Calculated properties

Compound & Symmetry & Case & Method & Electron affinity [eV] & measured \\
\hline
monoclinic IrP2 (001) surface & P2_1/c & top layer P, then P and Ir, from the bulk band edges & r²SCAN & 4.67 & - \\
triclinic AgAuF5 (010) surface & P-1 & top layer a half-occupied layer of Au, then F, from the bulk band edges & r²SCAN & 7.68 & - \\
monoclinic MgP4 (100) surface & P2_1/c & top layer a half-occupied layer of Mg, then P, from the bulk band edges & r²SCAN & 3.31 & - \\
alpha-Zn2V2O7 (11-1) surface & - & top layer O, then O and ZnO, from the bulk band edges & HSE06 & 4.16 & - \\
NaCl (100) surface & - & top layer NaCl, then NaCl, from the bulk band edges & r²SCAN & 1.02 & NaCl (Fm-3m): electron affinity 0.5 eV \\
alpha-LaS2 (10-1) surface & - & top layer La, then S, from the bulk band edges & r²SCAN & 3.71 & - \\
GeAs4Se7 & P-3m1 & (10-14) surface, ending in Se over Se and GeAs4Se3, from the bulk band edges & r2SCAN+rVV10 & 4.34 & - \\
BaCa2V2O8 & R-3 & (01-12) surface, ending in O over Ca, O and V, from the bulk band edges & HSE06 & 2.01 & - \\